Simulation summary

With r2SCAN, we obtain for Sc$_2$Ti$_3$N$_4$ [Immm] a magnetic moment of 0.00 μB per atom.
Calculations on CdGeAsP [I212121] with HSE06 yield a magnetic moment of 0.00 μB per atom.
Calculations on iridium diphosphide [P2$_1$/c] with HSE06 yield a magnetic moment of 0.00 μB per atom.
With r2SCAN+U, we obtain for Ca$_2$CuNi$_2$V$_3$O$_{12}$ [Iba2] (remark: the magnetic order is undecided) a magnetic moment of 0.00 μB per atom.
Calculations on ordered Ge$_{0.75}$Si$_{0.25}$O$_2$ [Pmmm] with r2SCAN yield a magnetic moment of 0.00 μB per atom.
With r2SCAN+rVV10, we obtain for K$_3$NbO$_4$ [P$\bar{1}$] a magnetic moment of 0.00 μB per atom.
With r2SCAN+rVV10, we obtain for MgNb2O4 [R3m] a magnetic moment of 0.00 μB per atom.
With r2SCAN, we obtain for ScTi$_2$Ru$_3$ [Cmmm] a magnetic moment of 0.00 μB per atom.
Calculations on Y$_2$GeTe$_7$ [Cmm2] with vdW-DF-cx yield a magnetic moment of 0.00 μB per atom.
With r2SCAN, we obtain for SrCaMg$_4$BiSb$_3$ [P3m1] a magnetic moment of 0.00 μB per atom.
Calculations on LiCa$_5$BiS$_2$F$_{10}$ [I4mm] with r2SCAN yield a magnetic moment of 0.00 μB per atom.
Calculations on Ti$_2$V$_3$O$_{10}$ [Pmn2$_1$] with HSEsol (remark: the magnetic order is undecided) yield a magnetic moment of 0.20 μB per atom.